r²SCAN+rVV10 predicts that RbBrF2 in R-3m has a volume of 26 Å³ per atom.
r2SCAN predicts that CdZn3N2Cl2 in Pc has a volume of 19 Å³ per atom.
r²SCAN+rVV10 gives orthorhombic Na2LiSbSe3 in #33 a volume of 26 Å³ per atom.
r2SCAN predicts that tetragonal BaCo2GeAs in #107 has a volume of 20 Å³ per atom.